Calculated properties

1. cyclo[CH(SiH3)CHCHCHCH](ads) → Cp(ads) + SiH3(ads) on the Si-terminated (111) surface of C54-TiSi2: harmonic transition-state theory on rev-vdW-DF2 (remark: this method missed its lab check on barriers; the surface itself rearranges) 300 °C reverse rate constant per site at unit coverages, log10(k/s⁻¹) 5.8
2. the reaction HCl* + O* → OH* + Cl* on Si-terminated tetragonal WSi2(112): harmonic transition-state theory on r2SCAN+rVV10//rev-vdW-DF2 (remark: the same calculation in rev-vdW-DF2 missed its lab check on barriers; the surface itself rearranges) 300 °C reverse rate constant per site at unit coverages, log10(k/s⁻¹) -2.8
3. *AlH3F + *TiF3 → *TiHF3 + *AlH2F on Al-terminated Al3Ti(110): harmonic transition-state theory on r2SCAN+rVV10//rev-vdW-DF2 (remark: the same calculation in rev-vdW-DF2 missed its lab check on barriers) 300 °C reverse rate constant per site at unit coverages, log10(k/s⁻¹) 5.1
4. Al(CH3)I* dissociation to Al(CH3)* + I* at the (321) surface of molybdenum: harmonic transition-state theory on rev-vdW-DF2 (remark: this method missed its lab check on barriers; no saddle, as the path falls straight to the products; a reactant or product has no intact minimum) 300 °C reverse rate constant per site at unit coverages, log10(k/s⁻¹) 11.8
5. reaction H2O* + O* → 2 OH* on Si-terminated tetragonal MoSi2(112): harmonic transition-state theory on RPBE//rev-vdW-DF2 300 °C reverse rate constant per site at unit coverages, log10(k/s⁻¹) -0.9
6. reaction CH3C(CH2)CH3* → CH3C(CH2)CH2* + H* on Ru/Si-terminated CsCl-type RuSi(110): harmonic transition-state theory on RPBE//rev-vdW-DF2 300 °C reverse rate constant per site at unit coverages, log10(k/s⁻¹) 6.3, log10 of the probability of reaction per surface impingement from the gas at 300 °C -15.3
7. reaction Al(C2H5)(EtCp)* → Al(C2H5)* + (EtCp)* on Al/Co-terminated CoAl(110): harmonic transition-state theory on r2SCAN+rVV10//rev-vdW-DF2 (remark: the same calculation in rev-vdW-DF2 missed its lab check on barriers; the saddle has no imaginary mode on a rigid slab; the energy of spin polarization is rev-vdW-DF2's; the slab's lower magnetic state isn't used) 300 °C reverse rate constant per site at unit coverages, log10(k/s⁻¹) 8.5
8. Si2H6* → SiH3SiH2* + H* step on the Ni-terminated δ-Ni2Si(100) slab (axes b < a < c): harmonic transition-state theory on r2SCAN+rVV10//rev-vdW-DF2 (remark: the same calculation in rev-vdW-DF2 missed its lab check on barriers; a bond is so stretched that an adsorbate may be little more than its pieces; it probably has a faster way to split) 300 °C reverse rate constant per site at unit coverages, log10(k/s⁻¹) 11.7
9. surface reaction AlFI2_ads → AlFI_ads + I_ads on RhAl(110), Al/Rh termination: harmonic transition-state theory on RPBE//rev-vdW-DF2 (remark: a pose with a barely broken bond is lower) 300 °C reverse rate constant per site at unit coverages, log10(k/s⁻¹) 9.9
10. WO2Cl2* dissociation to WOCl2* + O* at the (110) surface of tungsten: harmonic transition-state theory on optB88-vdW//rev-vdW-DF2 (remark: the same calculation in rev-vdW-DF2 missed its lab check on barriers; the saddle has no imaginary mode on a rigid slab; it probably has a faster way to split; further bonds break past the saddle) 300 °C reverse rate constant per site at unit coverages, log10(k/s⁻¹) 5.0, log10 of the probability of reaction per surface impingement from the gas at 300 °C 0.0
11. the reaction CHCC* → CHC* + C* on Al/Sc-terminated Al3Sc(111): harmonic transition-state theory on RPBE//rev-vdW-DF2 (remark: an adsorbed atom has sunk below the surface; a much lower path may exist) 300 °C reverse rate constant per site at unit coverages, log10(k/s⁻¹) 3.2
12. dissociation of adsorbed Rh(C2H4)2(acac) into adsorbed Rh(C2H4)2 and adsorbed acetylacetonate on the (111) surface of Rh, acac: acetylacetonate: harmonic transition-state theory on RPBE//rev-vdW-DF2 (remark: it probably has a faster way to split) 300 °C reverse rate constant per site at unit coverages, log10(k/s⁻¹) 6.9, log10 of the probability of reaction per surface impingement from the gas at 300 °C -13.6
13. CHCHCHCHC* dissociation to CCHCHCHC* + H* at the (10-15) surface of ruthenium: harmonic transition-state theory on rev-vdW-DF2 (remark: this method missed its lab check on barriers) 300 °C reverse rate constant per site at unit coverages, log10(k/s⁻¹) 6.1
14. Al(CH3)3* + TiF4* ⟶ Al(CH3)3F* + TiF3* step at the Al-terminated γ-TiAl (110) slab: harmonic transition-state theory on RPBE//rev-vdW-DF2 (remark: may include the slab's own magnetism; a much lower path may exist; only an estimate, as no saddle converged; further bonds break past the saddle) 300 °C reverse rate constant per site at unit coverages, log10(k/s⁻¹) -1.9
15. SiBr2Cl2(ads) → SiBrCl2(ads) + Br(ads) on Si-terminated TaSi2(10-12): harmonic transition-state theory on RPBE//rev-vdW-DF2 300 °C reverse rate constant per site at unit coverages, log10(k/s⁻¹) 0.5, log10 of the probability of reaction per surface impingement from the gas at 300 °C -12.3
16. elementary step RhF(ads) → Rh(ads) + F(ads) on the Si-terminated (011) surface of MnP-type RhSi (axes b < a < c): harmonic transition-state theory on rev-vdW-DF2 (remark: this method missed its lab check on barriers) 300 °C reverse rate constant per site at unit coverages, log10(k/s⁻¹) 3.2
17. surface reaction SiO_ads → O_ads + Si_ads on the Si termination of PtSi(011) (unit cell with b < a < c): harmonic transition-state theory on r2SCAN+rVV10//rev-vdW-DF2 (remark: the same calculation in rev-vdW-DF2 missed its lab check on barriers; the surface itself rearranges) 300 °C reverse rate constant per site at unit coverages, log10(k/s⁻¹) 9.2
18. H elimination from adsorbed cyclo[C(CH2CH3)CH2CH2CH2CH] to adsorbed cyclo[C(CH2CH3)CH2CH2CHCH] plus adsorbed H on the Al-terminated RuAl(100) surface: harmonic transition-state theory on RPBE//rev-vdW-DF2 300 °C reverse rate constant per site at unit coverages, log10(k/s⁻¹) 4.9, log10 of the probability of reaction per surface impingement from the gas at 300 °C -13.9
19. the reaction C2H6* → 2 CH3* on Ni(111): harmonic transition-state theory on RPBE//rev-vdW-DF2 300 °C reverse rate constant per site at unit coverages, log10(k/s⁻¹) -3.0, log10 of the probability of reaction per surface impingement from the gas at 300 °C -25.9
20. bond scission of adsorbed Si3H8 that gives SiH3SiH2* and SiH3* on the Si-terminated (110) surface of Mo3Si: harmonic transition-state theory on RPBE//rev-vdW-DF2 (remark: an adsorbate has partly split; an earlier saddle may be higher; it probably has a faster way to split) 300 °C reverse rate constant per site at unit coverages, log10(k/s⁻¹) 1.3
21. reaction SiBr4* → SiBr3* + Br* on Si-terminated ZrSi2(021) (axes c < a < b): harmonic transition-state theory on RPBE//rev-vdW-DF2 300 °C reverse rate constant per site at unit coverages, log10(k/s⁻¹) -2.0, log10 of the probability of reaction per surface impingement from the gas at 300 °C -9.8
22. the reaction Al(C2H5)2* + Ta(CH3)3Cl2* → Al(C2H5)2Cl* + Ta(CH3)3Cl* on Al-terminated Al3Ta(110): harmonic transition-state theory on RPBE//rev-vdW-DF2 300 °C reverse rate constant per site at unit coverages, log10(k/s⁻¹) 0.2
23. SiH2I(ads) → SiHI(ads) + H(ads) on Si-terminated NbSi2(10-12): harmonic transition-state theory on optB88-vdW//rev-vdW-DF2 (remark: the same calculation in rev-vdW-DF2 missed its lab check on barriers; further bonds break past the saddle) 300 °C reverse rate constant per site at unit coverages, log10(k/s⁻¹) 9.5
24. the reaction SiClI3* → SiClI2* + I* on Ni/Si-terminated NiSi(111): harmonic transition-state theory on RPBE//rev-vdW-DF2 (remark: the saddle is mainly another motion than the bond's breaking) 300 °C reverse rate constant per site at unit coverages, log10(k/s⁻¹) -3.1, log10 of the probability of reaction per surface impingement from the gas at 300 °C -9.6